Simulation summary

compound & symmetry & case & theory & remark & result \\
\hline
B2H6 adsorbed on bare hexagonal La2O3(0001) & - & coverage 0.83 per nm², reacted: 1 of its B on 1 O, 3 of its H on 1 La, 1 of its B on 1 La, rearranged, and in the adsorbate 1 B-H bond opened & rev-vdW-DF2//r2SCAN+rVV10 & not checked against measurements; other products may be lower & reactive adsorption energy E_ads vs. gas-phase adsorbate (more negative = stronger binding) -1.57 eV \\
non-crystalline In–Ga–Zn oxide with [In]:[Ga]:[Zn] = 1:3:6 & - & Zn atom (bonded to 4 O at 1.94 to 2.10 Å), defect-free, quenched sample 6 & LAK on r2SCAN geometries & such values missed their lab check; a learned potential made the glass; the sign means little, as η is near 1 & zinc-67 quadrupolar coupling C_Q -14.9 MHz \\
gas-phase oxidative addition of HI to Cu(acac) to give CuH(acac)I & - & acac: acetylacetonate & ωB97X-D3(BJ) & a species has a lower, rearranged form; a species is a high-lying triplet, not what would really form & r_I–H (broken bond, product geometry) 2.64 Å; MBO of the broken I–H bond in the product 0.15; interatomic distance R(Cu-I) of the newly created bond in the product 2.46 Å; Mayer bond order (MBO) of the newly formed Cu–I bond in the product 0.99; interatomic distance R(Cu-H) of the newly created bond in the product 1.78 Å; Mayer bond order (MBO) of the newly formed Cu–H bond in the product 0.42 \\
rutile (TiO2) & - & Ti-site Mg complexed with the H interstitial, charge 0, spin 1/2, about C1 symmetry, nucleus: O with 3 Ti at 1.92 to 2.01 Å, 2.69 Å from the atom with the most spin & HSE & this charge is never the stable one & principal component of A(¹⁷O) with the smallest absolute value 0.19 MHz; principal component of A(¹⁷O) with the second-largest magnitude 0.34 MHz; principal component of A(¹⁷O) with the largest absolute value -12.1 MHz; core-polarization contribution to the ¹⁷O isotropic hyperfine coupling constant 3.34 MHz \\
clean Ir(111) surface & - & band of the C-H stretch of CH3 bonded to N (mixed with the antisymmetric C-H stretch of CH3 bonded to N; the higher in wavenumber of 2 such; 3 modes per cell) at the reacting site after the step Ti(NMe2)4 → Ti(NMe2)3* + NMe2*, 1.0 nm² cell & rev-vdW-DF2 & not checked against measurements; the product may have lower forms & IR intensity per cell with the field normal to the surface 29 km/mol \\
Si dangling bond (backed by two Si and one O) with P in place of the Si near the interface of SiO2 on Si0.75Ge0.25(001) strained to Si & - & 0.8 Å into the Si0.75Ge0.25 from interface 2 & HSE & one site in one model; shallow levels aren't counted & stable charge state for EF from EV to EC in Si0.75Ge0.25 0.00 e \\
monolayer CuAlP2S6 in the CuInP2S6 structure & - & relaxed from a polar start, dipole pointing up & r²SCAN & not checked against measurements; another form is lower than the polar one & absolute VBM position (referenced to the vacuum above) -5.905 eV; EC − E_vac,top -3.291 eV \\
SiO2 & #152 & decohesion between adjacent (11-20) planes, α-quartz structure, a corrugated cut whose sides interlock by 1.41 Å, with O outermost on both sides & HSE06 on r2SCAN geometries & not checked against measurements; may depend on the slab's thickness; the slab may have begun to change phase, so it may depend on the thickness; the clean faces are a reconstruction, which may need heat to form & Griffith work of fracture after relaxation in a 1×1 in-plane cell (both fracture surfaces together) 2.94 J m-2 \\
4H-SiC & - & C-site Ti, 4H polytype, hexagonal (h) C site, charge +1, 1 unpaired electron, Ti relaxed off the site, like an interstitial beside a vacancy, no free-carrier scattering, 1e20 defects/cm³, averaged over directions & r2SCAN + T-matrix and Boltzmann transport & this method missed its lab check on dopants that give free carriers; the defect's scattering is probably a little low; leaves out scattering by the defect's spin or reorientation & lattice thermal conductivity at 300 K with a boundary scattering length of 20 nm 20.8 W/(m K); lattice thermal conductivity at 300 K with a boundary scattering length of 100 nm 38.8 W/(m K); lattice thermal conductivity at 300 K with a boundary scattering length of 1000 nm 68.3 W/(m K) \\
beta-Si3N4 & #176 & Si-site vanadium, charge -2, spin 3/2, about Cs symmetry, nucleus: Si with 4 N at 1.64 to 1.75 Å, 3.14 Å from the atom with the most spin & DD-PBE0 on HSE06 geometries & - & atomic spin population (Voronoi partitioning) 0.018 electrons \\
CH3CH(CH3)CH3* → CH3CH(CH2)CH3* + H* on η2-CuAl(001) (Al/Cu-terminated, axis convention b < c < a) & - & - & RPBE//rev-vdW-DF2 & not checked against measurements & ΔrE for separately adsorbed species 0.20 eV \\
polar orthorhombic HfO2 & #29 & Hf-site La, net spin 2 μB at charge +1 and 1 μB at charge 0, in a metastable form at charge 0 & r²SCAN & the same atoms are lower as another defect; such values missed their lab check & ħΩ (charge +1, +1/0 configuration coordinate) 23 meV; relaxation energy in charge state 0, from the equilibrium geometry of charge state +1 0.85 eV; Huang–Rhys factor S for relaxation in charge state 0 from the geometry of charge state +1 22; ħΩ (charge 0, +1/0 configuration coordinate) 30 meV; 0 K emission peak width (FWHM) for capture of a CBM electron by the +1 charge state 0.42 eV \\
HF-assisted hydrolysis of the Si–Cl bond in SiCl2(OH)-Cl in aqueous solution & - & 3 further explicit waters, etchant at 1 mol/L, associative path & ωB97M-V/SMD//B3LYP-D4 & this method missed its lab check; another of the molecules may react from a side branch more easily & gas-phase electronic contribution to the activation free energy at 25 °C -12.4 kJ mol⁻¹; continuum solvation term of the activation Gibbs energy ΔG‡ at 25 °C -4.8 kJ mol⁻¹; ZPE part of the Gibbs barrier (25 °C) 8.0 kJ mol⁻¹; finite-temperature enthalpy correction to the Gibbs free energy barrier (without ZPVE) at 25 °C -1.8 kJ mol⁻¹; entropic component of the activation free energy (−TΔS, 25 °C) 58.7 kJ mol⁻¹ \\
amorphous In-Ga-Zn oxide (In:Ga:Zn = 4:1:1) & - & O atom (bonded to 3 In and 1 Zn; 2.81 Å from the defect) at an O vacancy (charge +2; the missing O was bonded to 2 In and 1 Ga; nearest metals Ga at 2.2 Å, In at 2.3 Å, In at 2.4 Å, Zn at 3.0 Å and In at 3.0 Å) & HSE06 on r2SCAN geometries & such values missed their lab check; a learned potential made the glass; includes a lasting rearrangement of the glass & oxygen-17 quadrupolar coupling C_Q -2.28 MHz \\
amorphous Ga-Zn oxide (Ga:Zn = 2:1) & - & O atom (bonded to 2 Ga and 1 Zn; 2.48 Å from the defect) at interstitial H (charge -1; as a hydroxyl; nearest metals Ga at 2.5 Å, Zn at 2.6 Å, Ga at 2.7 Å, Zn at 2.7 Å and Zn at 2.9 Å) & LAK on r2SCAN geometries & such values missed their lab check; a learned potential made the glass; metals trap two of the electrons; includes a lasting rearrangement of the glass & oxygen-17 quadrupolar coupling C_Q 3.57 MHz \\
HfZrO4 & Pc & Mg on Hf's site next to Sr on Hf's site, polar orthorhombic phase, Hf and Zr in alternate (001) planes, charge -1, spin 1/2, about C1 symmetry, nucleus: O with 1 O at 1.33 Å, 1 Mg at 2.13 Å and 1 Zr at 2.27 Å, with the most spin & HSE & this charge is never the stable one & p contribution to the site's PAW-sphere spin magnetisation 0.374 electrons \\
c-[CCHCHCHCCHCHCH]* → CHCHCCHCHCHCCH* on Rh(100) & - & - & harmonic transition-state theory on rev-vdW-DF2 & this method missed its lab check on barriers & log10 k_fwd (s⁻¹) at 200 °C 6.2; log10 k_fwd (s⁻¹) at 300 °C 7.5; log10 k_fwd (s⁻¹) at 400 °C 8.4; log10 kr (s⁻¹) for the reverse reaction at 300 °C -4.1 \\
Nb4N3 & #139 & V_Nb–B complex, the lowest of the inequivalent Nb sites, B next to 5 Nb, including the vacancy's formation, B taken from B2H6 with release of H2, removed Nb referred to the pure element & r²SCAN & not checked against measurements; a site further from the vacancy may bind it more & energy of solution ΔE_sol (ZPE not included) 0.95 eV; dissolution energy including zero-point vibrational energy 0.62 eV \\
interstitial S at a high-Σ asymmetric grain boundary in bcc Mo (Σ75, (3 -4 0)/(2 -11 10), 52.2°) & - & site ranked 67 of 93 from the most stable by a learned potential, 0.67 solute atoms per nm² & r2SCAN + Landauer transport & this method missed its lab check on pure metals' clean boundaries & solute contribution to the specific grain boundary resistance 0.047 fΩ m²; specific resistance 0.991 fΩ m²; ⟨R⟩ for electrons impinging from the (3 -4 0) grain 54.2 %; ⟨R⟩ for electrons impinging from the (2 -11 10) grain 53.5 %; Landauer G/A 0.5434 ×10¹⁵ S/m² \\
a-InGaZnO4 surface at a coverage of 6.9 OH/nm² & - & band of the bend of OH bonded to two Zn (mixed with the bend of OH bonded to Ga and In; the lower in wavenumber of 2 such; one mode per cell) at the reacting site after the step O-SiH2(NEt2)* + H2O → O-SiH2(OH)* + HNEt2 (earlier: SiH2(NEt2)2 binds at O-H and loses NEt2 as HNEt2), 1.2 nm² cell & rev-vdW-DF2 & not checked against measurements; one small patch, and a learned potential made the glass; the product may have lower forms & IR intensity per cell with the field normal to the surface 7.4 km/mol \\
the gas-phase protolysis HfCl3I + HI → HfCl2I2 + HCl & - & - & transition-state theory with Eckart tunneling on ωB97M-V//ωB97X-D3(BJ) & this method missed its lab check on rates & log₁₀[k∞(100 °C)/(cm³ molec⁻¹ s⁻¹)] -19.6; log₁₀[k∞(200 °C)/(cm³ molec⁻¹ s⁻¹)] -18.2; log₁₀[k∞(300 °C)/(cm³ molec⁻¹ s⁻¹)] -17.3; log₁₀[k∞(400 °C)/(cm³ molec⁻¹ s⁻¹)] -16.6 \\
bare Ag(111) & - & ordered monolayer of the thiol C11H24OS (R-SH → RS* + ½ H2, R = 11-hydroxyundecyl), 4.63 molecules per nm², 1 per cell & r2SCAN+rVV10 on rev-vdW-DF2 geometries & not checked against measurements; without the metal adatoms that real thiolates bind & ΔE_rxn per molecule (vs uncoated surface + gas, negative if favourable) -1.83 eV \\
non-crystalline In–Ga–Zn oxide with [In]:[Ga]:[Zn] = 3:1:1 & - & O atom (bonded to 4 In at 2.12 to 2.26 Å), defect-free, quenched sample 7 & r2SCAN with semicore states & such values missed their lab check; a learned potential made the glass & oxygen-17 quadrupolar coupling C_Q 2.78 MHz \\
elementary step SiH2I2* → SiH2I* + I* on TaSi2(10-12) (Si termination) with CH3 pre-adsorbed at 7.9 per nm² & - & 1.53 nm² cell & rev-vdW-DF2 & the layer has a lower arrangement that the search missed; the surface itself rearranges; a lower path, on which other bonds change too, may exist; the barrier may be too low, as DFT didn't follow the whole path & d(I–Si) at the transition state for the bond being cleaved 3.27 Å; TS imaginary mode frequency with a frozen slab (absolute value) 24 cm⁻¹; Bader charge on the adsorbate in the transition state (net) -0.65 e; ZPE difference between transition state and initial state -0.03 eV \\